Calculated properties

We ran r2SCAN+rVV10 on antipolar orthorhombic (Pbca) ZrO2 with Ga on 6.25% of the cation sites and compensating vacancies on 1.56% of the O sites (clamped to the polar phase's (111) plane at +2% biaxial strain, in its own lowest orientation, one quasi-random Zr30Ga2O63 cell) (remark: not checked against measurements) and found that its ΔE relative to the polar Pca2_1 film is 12.6 meV per formula unit.
We ran PBEsol on rescaled r2SCAN geometries on a free-standing 0.69 nm thick (100) film of NbAs (I41md) (4 atomic layers, with 2.4 Cl atoms/nm² adsorbed in an ordered layer on the top face, 300 K, current along [010]) (remark: not checked against measurements; a slightly lower magnetic state may exist; for the clean film: a slightly lower magnetic state may exist) and found that its ballistic conductance ratio G/G_clean (same crystallographic direction) is 0.682.
We ran transition-state theory on r2SCAN+rVV10 on the reaction O-InMe(dmp)* + NH3 → O-In(NH2)(dmp)* + CH4 (co-reactant's ligand exchange; following O-H* + InMe2(dmp) → O-InMe(dmp)* + CH4; the grafted In is bonded to one O of the surface; dmp = 3-dimethylaminopropyl) on α-cristobalite SiO2(101) with 4.9 single silanols per nm² (1.63 nm² cell) (remark: this method missed its lab check on barriers; a higher saddle may lie on the way) and found that its log10 of the gas-surface reaction rate per available site (s⁻¹) at a reactant partial pressure of 1 Torr and 100 °C is -5.1, its log10 of the gas-surface reaction rate per available site (s⁻¹) at a reactant partial pressure of 1 Torr and 200 °C is -3.6, its log10 of the gas-surface reaction rate per available site (s⁻¹) at a reactant partial pressure of 1 Torr and 300 °C is -2.6, its log10 of the gas-surface reaction rate per available site (s⁻¹) at a reactant partial pressure of 1 Torr and 400 °C is -1.9, its lg(k/s⁻¹) for passage over the barrier from the adsorbed state at 100 °C is -3.6 and its lg(k/s⁻¹) for passage over the barrier from the adsorbed state at 200 °C is -0.3.
We ran PBE0-D3(BJ) on r2SCAN+rVV10 geometries on the reaction Si-H + CH3OH → Si-OCH3 + H2 of one molecule with one Si-H bond in hydrogenated amorphous silicon, with 10% H (modelled as H12Si108) (mean over 3 typical bonds) (remark: barely checked against measurements; a learned potential made the glass; probably about 0.2 eV too low, to judge by coupled cluster on molecules) and found that its transition-state energy above the molecule's lowest state beside the bond is 2.32 eV.
We ran DFT-LDA on a Janus monolayer of SnS-type Sn2STe with the SnS half above and the SnTe half below (in a form that is relaxed from a start with the two planes slid opposite ways, and the metals close together between the chalcogens, on the polar form's lattice) (remark: not checked against measurements; the gap closes away from the polar form, so it's sensitive to the k-mesh) and found that its total energy with respect to the polar structure is 100.94 meV per 4-atom cell.
We ran LAK on r2SCAN geometries on InGaZnO4 (R3m) with W on 6.25% of the Ga sites (7.7×10²⁰ cm⁻³) (crystal with Ga and Zn in separate layers, periodic array of neutral dopants, at the undoped r2SCAN lattice, site symmetry 3m, no spin-orbit coupling) (remark: not checked against measurements; another form is close in energy, and other methods may prefer it) and found that its band-center energy of the second-lowest W d level in the majority-spin conduction band, referenced to the VBM is 3.79 eV, its E_min − E_VBM of the second-lowest majority-spin W d level in the conduction band is 3.76 eV, its E_top of the second-lowest majority-spin W d conduction-band level − E_VBM is 3.86 eV, its occupancy of the second-lowest spin-majority W d band inside the conduction band is 0.0 % and its W weight of the second-lowest majority-spin W d level in the CB is 61 %.
When the vacancy-O pair (v_Re–O_i) in orthorhombic Al6Re (Cmcm) is calculated with PBEsol + defect scattering theory (remark: not checked against measurements; only the initial slope, as a whole at.% may add far less; probably only metastable against splitting into two defects), the average residual resistivity per at.% over crystal directions, dilute limit is 135 μΩ cm per at.%.
When an ordered monolayer of the alcohol C4H10O (R-OH → RO* + H*, R = butyl, H* on a surface anion) on unmodified MgO (100) surface (3.79 molecules/nm², 1 per cell) is calculated with BEEF-vdW on rev-vdW-DF2 geometries (remark: not checked against measurements; protons moved, so the layer isn't quite the equation's product), the grafting energy per molecule from the vapour onto the ungrafted surface (favourable when negative) is -0.73 eV.